delafossite CuAlO2 (R-3m) by DFT-PBE → theoretical smallest valence-to-conduction band gap at the same k-point 2.663 eV
trigonal GeSi₅ (P3m1, trigonal), biaxial ε_∥ = +2.25%, (0001) plane by optB88-vdW → strain-induced change in total energy 12.81 meV/atom, average in-plane stress (tensile positive) 4.180 GPa